Computed values

Task: estimate the GGA-PBEsol result for an isolated Cu adatom on Al(111) with 25% Ni in the top layer (remark: the same calculation in r2SCAN+rVV10 missed its lab check on metal adatoms; the adatom is metastable, as it's lower once it enters or rearranges the surface; the clean slab's structure differs between functionals; the added element's arrangement is assumed).
Answer: energy change on adsorbing an isolated atom on the surface (negative if bound) -4.707 eV

Task: estimate the GGA-PBEsol result for a single C adatom on the Ir(100) surface (remark: not checked against measurements).
Answer: energy change on adsorbing an isolated atom on the surface (negative if bound) -8.580 eV

Task: estimate the RPBE result for an isolated W atom on Cu(100) precovered with 1/4 monolayer of O (remark: the same calculation in r2SCAN+rVV10 missed its lab check on metal adatoms; the adatom is metastable, as it's lower once it enters or rearranges the surface; the added element's arrangement is assumed).
Answer: energy change on adsorbing an isolated atom on the surface (negative if bound) -2.353 eV